| compound | symmetry | system | method | remark | result |
|---|---|---|---|---|---|
| Cs2RbInI4 | P2/m | mercury-on-indium substitution, 1 in every 4 substituted | r2SCAN | - | net spin magnetization integrated over the cell 1 μB; highest spin magnetic moment among all atomic sites 0.448 μB |
| Mn3Co4Ga | I4/mmm | - | PBEsol+DMFT | - | largest persistent d-electron local moment in the paramagnet 3.379 μB; maximum instantaneous local moment of a d shell 3.572 μB |
| Ge7Si6C3 | R3m | As substituting for Ge (site 1 of 7), 4.76% As | PBEsol | - | density of states within about 0.4 eV of the Fermi energy 0.185 states/eV per atom |
| CrIr | Pmma | (100) slab, thickness t = 6.3 Å | PBEsol | - | surface energy per unit area 2.98 J m⁻² |
| 2H-vanadium diselenide | - | neutral native selenium interstitial, supercell size: 24 atoms, chemical potential limit: V-rich | r2SCAN | doubtful: it includes the strain energy of another functional's geometry | E_form 4.57 eV |
| CoAl3 | P-3m1 | - | r2SCAN | - | density of states within about 0.2 eV of the Fermi energy 0.458 states/eV per atom; Fermi-surface average of v_F 5.364 10⁵ m/s; spin polarization P close to the Fermi level -22.79 %; highest spin magnetic moment among all atomic sites 1.048 μB |
| FePd9Ag2 | P4/mmm | neutral palladium-on-silver antisite defect, 24 atoms/cell | PBEsol | - | density of states within about 0.4 eV of the Fermi energy 1.067 states/eV per atom; spin polarization P close to the Fermi level -16.66 %; net spin magnetization integrated over the cell 10.08 μB; highest spin magnetic moment among all atomic sites 3.346 μB |
| TiMnCrO6 | P312 | - | PBEsol+SOC | not the ground state | calculated band gap 0.00 eV |
| Cd8S5SeTe2 | Pmm2 | manganese-on-cadmium substitution (site 1 of 6), 1 in every 16 substituted | DD-RSH-CAM | - | calculated maximum gap around the Fermi energy 1.679 eV; calculated gap between the highest occupied and lowest unoccupied levels 1.679 eV; net spin magnetization integrated over the cell 5 μB; highest spin magnetic moment among all atomic sites 4.602 μB |
| alpha-molybdenum diboride | P6/mmm | fluorine-on-boron substitution, 1 in every 16 substituted | r²SCAN+SOC | - | substitution energy 1.49 eV |
| SnGe2Si4 | P1 | thallium-on-tin substitution (next to 1 Ge, 1 Si and 2 Sn), 1 in every 4 substituted | mBEEF | doubtful: it includes the strain energy of another functional's geometry | substitution energy 0.27 eV |
| Ga5AlP3Sb3 | Pmm2 | neutral phosphorus vacancy (site 2 of 3), 24 atoms/cell | r2SCAN | - | average nearest-neighbor outward relaxation at the defect site -0.086 Å; largest host-atom relaxation distance 0.830 Å |